1. SnTi$_3$O$_8$ (space group Cmmm, no. 65): r2SCAN0 computed smallest direct gap 4.476 eV
2. cubic strontium fluoride: HSE06 computed smallest direct gap 8.950 eV
3. SnTiI$_8$ (space group P2, no. 3): MS2 computed smallest direct gap 0.862 eV
4. ordered Cd$_{0.5}$Zn$_{0.5}$Te (space group Cm, no. 8), (001) biaxial strain, ε = +1.5%: HSE06@PBE computed smallest direct gap 1.562 eV